Calculated properties

| compound | case | functional | remark | result |
|---|---|---|---|---|
| SiHI3* → SiI3* + H* on the Si-terminated NiSi2(111) surface | - | harmonic transition-state theory on RPBE//rev-vdW-DF2 | - | log10 of the backward rate constant in site⁻¹ s⁻¹ at 300 °C and unit coverages 2.9; log10 of the fraction of gas-phase collisions with the surface that lead to reaction at 300 °C -10.0 |
| H loss from SiHI3* to give SiI3* and H* on Si-terminated C49-TiSi2(021) (a axis shortest, b axis longest) | - | harmonic transition-state theory on RPBE//rev-vdW-DF2 | the surface itself rearranges; an adsorbate has partly split | log10 of the backward rate constant in site⁻¹ s⁻¹ at 300 °C and unit coverages 5.7 |
| the reaction Si2H6* + I* → SiH3SiH2* + HI* on Cu(111) | - | harmonic transition-state theory on RPBE//rev-vdW-DF2 | close to its periodic image, so may depend on the cell's size; only an estimate, as no saddle converged | log10 of the backward rate constant in site⁻¹ s⁻¹ at 300 °C and unit coverages 10.8 |
| dissociation of adsorbed BBB into adsorbed B2 and B on the Al/Co-terminated CoAl(110) surface | - | harmonic transition-state theory on RPBE//rev-vdW-DF2 | the surface itself rearranges; the saddle has no imaginary mode on a rigid slab | log10 of the backward rate constant in site⁻¹ s⁻¹ at 300 °C and unit coverages 10.2 |
| the reaction CHC* → CH* + C* on Mo(110) precovered with 6.2 O per nm² | 1.12 nm² cell | harmonic transition-state theory on RPBE//rev-vdW-DF2 | the layer rearranges into a higher form than its reference, and a lower one may exist | log10 of the backward rate constant in site⁻¹ s⁻¹ at 300 °C and unit coverages -0.9 |
| the reaction IrCl3* + Si* → IrCl2* + SiCl* on Ir(111) | - | harmonic transition-state theory on optB88-vdW//rev-vdW-DF2 | the same calculation in rev-vdW-DF2 missed its lab check on barriers; a bond is so stretched that an adsorbate may be little more than its pieces; the barrier may be too low, as DFT didn't follow the whole path | log10 of the backward rate constant in site⁻¹ s⁻¹ at 300 °C and unit coverages 3.6 |
| surface reaction Al(CH3)3Br* + TiBr3* → Al(CH3)2Br* + Ti(CH3)Br3* on the Al-terminated γ-TiAl(110) surface | - | harmonic transition-state theory on RPBE//rev-vdW-DF2 | the barrier may be too low, as DFT didn't follow the whole path; only an estimate, as no saddle converged | log10 of the backward rate constant in site⁻¹ s⁻¹ at 300 °C and unit coverages 6.1 |
| the reaction CH2N* → CH2* + N* on Co/Si-terminated CoSi(100) | - | harmonic transition-state theory on r2SCAN+rVV10//rev-vdW-DF2 | the same calculation in rev-vdW-DF2 missed its lab check on barriers; the energy of spin polarization is rev-vdW-DF2's; the slab's lower magnetic state isn't used | log10 of the backward rate constant in site⁻¹ s⁻¹ at 300 °C and unit coverages 3.6 |
| surface reaction SiHBr2(a) → SiBr2(a) + H(a) on the Si termination of hexagonal MoSi2(10-11) | - | harmonic transition-state theory on RPBE//rev-vdW-DF2 | no saddle, as the path falls straight to the products | log10 of the backward rate constant in site⁻¹ s⁻¹ at 300 °C and unit coverages 6.7 |
| fragmentation of adsorbed SiF3CH3 into CH3 and SiF3 adspecies on Si-terminated CoSi2(111) | - | harmonic transition-state theory on RPBE//rev-vdW-DF2 | - | log10 of the backward rate constant in site⁻¹ s⁻¹ at 300 °C and unit coverages -9.7; log10 of the fraction of gas-phase collisions with the surface that lead to reaction at 300 °C -26.3 |
| the reaction CuI* → Cu* + I* on Al-terminated θ-CuAl2(001) precovered with 10.9 Al per nm² | 1.46 nm² cell | harmonic transition-state theory on RPBE//rev-vdW-DF2 | the saddle has no imaginary mode on a rigid slab | log10 of the backward rate constant in site⁻¹ s⁻¹ at 300 °C and unit coverages 7.9; log10 of the fraction of gas-phase collisions with the surface that lead to reaction at 300 °C 0.0 |
| the reaction SiClN(C(CH3)(NCH3))(CH3)* → Me-amd* + SiCl* on Si-terminated MnP-type RhSi(011) (axes b < a < c) | Me-amd: N,N'-dimethylacetamidinate | harmonic transition-state theory on r2SCAN+rVV10//rev-vdW-DF2 | the same calculation in rev-vdW-DF2 missed its lab check on barriers; a lower minimum than the products' lies just after the saddle | log10 of the backward rate constant in site⁻¹ s⁻¹ at 300 °C and unit coverages 10.3 |